At the r2SCAN level, spinel ZnGa2O4 (space group Fd-3m) shows a formation enthalpy of -2.01 eV per atom.
According to r2SCAN, Al5 Mn2 (space group No. 194) has a formation enthalpy of -0.23 eV per atom.